DFT results

Q: What does PBEsol on r2SCAN+rVV10 geometries give for the (11-20) 180° domain wall in wurtzite Zn0.833Be0.167O (the armchair inversion boundary, one random arrangement of 240 sites) (remark: not checked against measurements)?
A: The wall energy is 212 mJ/m² and the mean domain-wall motion barrier (rigid planar wall, one step) is 153 mJ/m².

Task: estimate the DFT (r2SCAN) result for the (10-10) 180° domain wall in wurtzite CuBr (the zigzag inversion boundary IDB*, at -3% biaxial strain across the polar axis) (remark: not checked against measurements; the functionals may have ended in unlike forms of the wall; a lower form on the path isn't counted).
Answer: wall energy -47.1 mJ/m²

Task: estimate the r2SCAN+rVV10 result for a 180° (11-20) domain wall in the R3c phase of LiNbO3 (the Y wall, at -1% biaxial strain across the polar axis) (remark: not checked against measurements).
Answer: wall energy 180.8 mJ/m², Peierls energy barrier for one-step translation of the whole domain wall 43.1 mJ/m², critical field for barrierless motion of the entire domain wall at 0 K 5.3 MV/cm, polarization change across the domain wall 169.8 μC/cm², wall-normal expansion -2 pm and largest Bloch-like polar displacement in the wall 0.03 Å